DFT results

formula & space group & case & method & remark & result \\
\hline
amorphous In-Ga-Zn oxide (In:Ga:Zn = 10:1:1) & - & O atom (bonded to 4 In; 2.50 Å from the defect) at interstitial H (charge -1; as H on metal; nearest metals Zn at 1.8 Å, In at 1.9 Å, In at 2.9 Å, In at 3.3 Å and In at 3.4 Å) & HSE06 on r²SCAN geometries & such values missed their lab check; a learned potential made the glass; the structure isn't a minimum in HSE06; usually not the lowest form at this charge; the sign means little, as η is near 1 & ¹⁷O QCC (C_Q) 2.31 MHz \\
non-polar orthorhombic (Pbcn) Hf0.5Zr0.5O2 with S on 1.56% of the anion sites & - & no applied stress, one SQS realization with cell contents Hf16Zr16O63S & r2SCAN & not checked against measurements & calculated band gap (counting any defect levels) 4.2 eV \\
heavily doped InSb (F-43m) with 3.12% substitution of In by Mg ([Mg] = 4.5×10²⁰ cm⁻³) & - & r2SCAN+rVV10 cell dimensions of the dopant-free crystal, periodic dopants in the neutral charge state, local point group -43m & r2SCAN & not checked against measurements & avg. NN bond length at the Mg atom 2.781 angstrom; Mg offset from the regular lattice position 0.00 angstrom; mean NN distance d_NN of the replaced atom (undoped host) 2.824 angstrom \\
Se at the site of a nitrogen dangling bond with two Al neighbours and one Ga neighbour, near a Si3N4–polar Al0.25Ga0.75N interface & - & 1.0 Å into the Al0.25Ga0.75N from its (000-1) nitrogen-face interface with Si3N4 (interface 2) & HSE06 & one site in one model; its depth differs with its charge & net spin moment, q = +1 1 μB; nearest-neighbour distance of the Se atom (Se–Ga), q = +1 2.373 angstrom; Q(Se) from IAO analysis, charge state +1 -0.20 e; largest atomic Hirshfeld spin population, on N, charge state +1 0.65 μB \\
Cu3Pd & Pm-3m, #221 & mode I cleavage on (111), Cu₃Au-type structure & r2SCAN & this method missed its lab check; leaves out plastic flow and lattice trapping & minimum Griffith mode-I fracture toughness over crack-front directions 0.72 MPa m^0.5; mode I critical stress intensity factor from the Griffith criterion, maximized over crack-front directions 0.73 MPa m^0.5 \\
amorphous In-Ga-Zn oxide (In:Ga:Zn = 1:1:2) & - & O atom (bonded to 2 Ga and 1 Zn; 1.82 Å from the defect) at interstitial H (charge -1; as a hydroxyl; nearest metals Zn at 2.5 Å, Ga at 2.5 Å, Zn at 2.6 Å, Ga at 2.7 Å and Zn at 2.8 Å) & r2SCAN & not checked against measurements; a learned potential made the glass; metals trap two of the electrons, and in HSE06 such forms are almost never as stable as charge +1; includes a lasting rearrangement of the glass; without the cell's charged background, about 0.2 eV higher per unit of positive charge; with the core hole its sign may differ & O 1s BE shift (initial state only) vs. mean O BE of the defect-free film 0.05 eV; defect-induced initial-state shift in the O 1s binding energy of the same atom 0.22 eV \\
tetragonal BaTiO3 & P4mm & Er on Ba's site, with the pure elements as reservoirs & r²SCAN with HSE06 band edges & the perfect host is probably unstable at 0 K; the guest's 4f shell is frozen; not checked against measurements & midgap formation energy -1.78 eV; stable charge state q at midgap E_F 1 e \\
hydroxyl-terminated α-Al2O3(0001) (15.3 μ-OH/nm²) & - & band of the Al-O stretch of OH bonded to two Al (the higher in wavenumber of 2 such; 3 modes per cell) at the reacting site after the step O-H* + Hf(MeCp)2Me(OMe) → O-Hf(MeCp)2(OMe)* + CH4, cell area 1.4 nm² & rev-vdW-DF2 & not checked against measurements; the product may have lower forms & infrared band strength per cell for out-of-plane polarisation 130 km/mol \\
α-cristobalite SiO2(101) with 4.9 single Si-OH groups per nm² & - & reaction O-Fe(iPr-amd)* + H2 → O-FeH* + HiPr-amd (co-reactant's ligand exchange; following O-H* + Fe(iPr-amd)2 → O-Fe(iPr-amd)* + HiPr-amd; the grafted Fe is bonded to one O and one OH of the surface; iPr-amd = N,N'-diisopropylacetamidinato), 1.63 nm² surface cell & HSE06-D3(BJ)//r²SCAN+rVV10 & r2SCAN+rVV10 missed its lab check on barriers; a lower path may exist & activation energy from the adsorbed state 0.71 eV; relative energy of the transition state (zero = separated reactants) 0.61 eV; activation energy of the reverse reaction starting from the adsorbed products 0.92 eV; E_a,overall incl. desorption (largest energy increase from any state to a later one) 1.68 eV \\
a-InZnO (In:Zn = 2:1) & - & O atom (neighbours In at 2.06 Å (which has 5 O), In at 2.12 Å (5 O), In at 2.20 Å (6 O); 2.85 Å from the defect) at interstitial H (charge -1; as H on metal; nearest metals In at 2.0 Å, In at 2.1 Å, In at 2.8 Å, In at 3.0 Å and Zn at 3.0 Å) & HSE06 on r²SCAN geometries & such values missed their lab check; a learned potential made the glass; usually not the lowest form at this charge; includes a lasting rearrangement of the glass & ¹⁷O QCC (C_Q) 4.95 MHz; quadrupole asymmetry parameter η 0.26 \\
adsorbate-free Cu (100) facet & - & surface Cu atom (bonded to 8 Cu, and to 2 O of the adsorbate; level with the adsorbate-free surface's top heavy atom) beside reacted H2O2 (split into 2 × OH (on Cu)), 0.99 nm⁻² coverage & r²SCAN+rVV10 & other products may be lower & shortest Cu–Cu bond length 2.50 angstrom; longest Cu–Cu bond 2.56 angstrom; surface–adsorbate Cu–O bond length 2.15 angstrom \\
ZrCl4 adsorbed on fluorinated wurtzite ZnO(0001), with 5.6 bridging F per nm² & - & adsorbed without dissociation, 0.92/nm² & RPBE-D3//r²SCAN+rVV10 & not checked against measurements; the slab has an unscreened polarization field; at best metastable, as a reacted form is lower in r2SCAN+rVV10; a bond of the surface opens & adsorbate binding energy E_b (more negative = stronger binding) -2.45 eV \\
a Si dangling bond (backed by three Si) near the interface of HfO2 on Si(001) & - & 0.7 Å into the Si from interface 2, the lower (001) face of Si against HfO2, total charge 0, reaction: Si-H + H2O → Si-OH + H2 & r²SCAN+rVV10 + transition-state theory with a kT/h prefactor & one path at one site in one model; an end point may not be fully relaxed; more than one step, with one saddle converged; not checked against measurements & log10 of the forward rate constant (s⁻¹) from the ZPE-corrected barrier at 125 °C 3.7; log10 of the forward rate constant (s⁻¹) from the ZPE-corrected barrier at 400 °C 7.7 \\
bare (100) surface of TiN & - & ordered monolayer of C6H6O (R-OH → RO* + ½ H2, R = phenyl), packing density 4.48 molecules/nm², 2 per supercell & rev-vdW-DF2 & this kind of calculation missed its lab check; such changes were mostly too negative & work function shift ΔΦ on coating 0.77 eV \\
MgO & Fm-3m & N on O's site next to Sc on Mg's site, charge 0 & r2SCAN & such values missed their lab check, which had only other elements; the frozen core may make Mg's shifts 10 to 20% too large & Mg 2p ΔBE (initial state, defective minus perfect crystal, 2-atom average at 2.3 Å from the defect center) -0.28 eV; Mg 2p ΔBE (initial state, defective minus perfect crystal, 2-atom average at 2.4 Å from the defect center) -0.28 eV; Mg 2p initial-state CLS (binding-energy scale, perfect-crystal reference) of one atom at a distance of 3.1 Å from the defect centre -0.36 eV \\
interstitial H in amorphous In-Ge oxide (In:Ge = 5:1) & - & 18 sampled sites that can trap electrons, Fermi level at the conduction band minimum & DD-PBE0 & a learned potential made the glass; not checked against measurements & proportion of sites with equilibrium charge state +1 100 % \\
the reaction Ru(tmm)(CO)3(g) + AlH(CH3)2(g) → RuAl(s) + 2 CH3CCH(g) + 3 CO(g) + 5/2 H2(g) & - & tmm: trimethylenemethane & rev-vdW-DF2 & this method missed its lab check, putting depositions too far uphill & electronic contribution to the reaction energy 4.60 eV; Gibbs free energy of reaction at 200 °C and 1 bar partial pressure of each gas 0.53 eV; Gibbs free energy of reaction at 300 °C and 1 bar partial pressure of each gas -0.20 eV; Gibbs free energy of reaction at 400 °C and 1 bar partial pressure of each gas -0.93 eV \\
the reaction Mo(PF3)3* → Mo(PF3)2* + PF3* on Si-terminated hexagonal MoSi2(10-11) & - & - & rev-vdW-DF2 & this method missed its lab check & activation energy from the adsorbed reactant 1.62 eV \\
bare C54-TiSi2(001) & - & surface Ti atom (bonded to 8 Si, and to C of the adsorbate; 0.1 Å below the adsorbate-free surface's top heavy atom) beside intact adsorbed CH2, coverage 0.64 per nm² & PBEsol ΔSCF on r²SCAN+rVV10 geometries & its lab check passed, but had no case like this; the thin slab distorts; the surface is metastable, as it has a lower form; its calibration, in a metal, may not carry over & binding energy of the Ti 2p3/2 photoemission line (zero at the Fermi level, calibrated using one measured line) 453.69 eV \\
cation-codoped polar orthorhombic ZrO2 containing Mg (6.25% of cation sites) and Ta (12.5% of cation sites) & - & fully relaxed, one Zr26Ta4Mg2O64 special quasirandom structure (SQS), single-domain, x_1 along the long axis and x_3 along P, with P referenced to fluorite & r2SCAN & not checked against measurements & piezoelectric coefficient e33 -1.64 C/m2; piezoelectric coefficient e31 -2.61 C/m2; piezoelectric coefficient e32 -2.00 C/m2; piezoelectric coefficient e15 -0.37 C/m2; piezoelectric coefficient e24 0.72 C/m2 \\
hydroxyl-covered β-Ga2O3(010) surface bearing 5.8 terminal and 5.8 bridging OH groups nm⁻² & - & reaction OH* + tBuOH → OtBu* + H2O (surface group's replacement), 1.37 nm² surface cell & r²SCAN+rVV10 & - & d(H–O) at the TS (bond formed) 1.11 angstrom; d(Ga–O) at the TS (bond formed) 1.95 angstrom; TS bond length of the O–H bond that is cleaved 1.31 angstrom; TS bond length of the Ga–O bond that is cleaved 2.23 angstrom; lower-bound estimate of the transition structure's imaginary frequency 282 cm^-1 \\
one Ga atom on free-standing monolayer 1T-ZrS2 with two S vacancies, one in each face and as close as they can be & - & where it lands & r²SCAN+rVV10 & the spin state depends on the k-mesh & Hirshfeld spin moment of Ga 0.07 μB; N↑ − N↓ 1 μB \\
molybdenum monophosphide & P-6m2, #187 & vacancy-mediated migration of osmium, substituting for Mo, as a complex with a vacant Mo site & r2SCAN & this method missed its lab check; a structure wasn't relaxed in its final electronic state & E_a for diffusion at constant c_v 3.72 eV \\
wurtzite GaN & P63mc & N on Ga's site, charge -2, spin 1, about C1 symmetry, nucleus: Ga with 4 N at 1.91 to 1.94 Å, 2.72 Å from the atom with the most spin & HSE06 & the state is in doubt; the ground state is unsure; the isotropic part lacks core polarization & isotropic hyperfine parameter a(⁶⁹Ga) 136 MHz; b(⁶⁹Ga) (axial hf term, A∥ = a + 2b) 10.8 MHz \\